First-principles data

1. MnWVTi [F-43m], (110) facet, film 10.6 angstroms in thickness: OFR2 DOS within ~0.2 eV of EF 1.222 states/eV per atom
2. ordered Ta0.75Nb0.25Co3 [P-6m2], neutral tantalum antisite on the cobalt site (next to 8 Co, 1 Nb and 3 Ta), 48-atom simulation cell, with respect to the elemental phases: r²SCAN+rVV10 (remark: doubtful: the cells may be in different spin or electronic states, so their differences needn't come from the stated change) energy of formation 1.18 eV
3. GeSi3 [Pmm2], neutral Si vacancy (next to 2 Ge and 2 Si), 32-atom cell: HSE06 (remark: doubtful: the moment doesn't fit the electron count, so bands are partly filled on this k-mesh) calculated widest band gap in the vicinity of the Fermi level 0.292 eV, calculated gap between the highest occupied and lowest unoccupied levels 0.000 eV, total spin magnetic moment of the cell 0.999 μ_B, maximum spin magnetic moment on a single atom 0.198 μ_B
4. Mg3Cd2Zn2O7 [Cm], Cu substituting for Mg (site 3 of 3), 1 in 9: r²SCAN a 11.04 Å, length of lattice vector b 3.331 Å, c-axis length 9.854 Å, doped-site bond distance d_avg, averaged over the 4 nearest neighbours 1.990 Å, ΔV/V (per-atom volumes) -0.291 %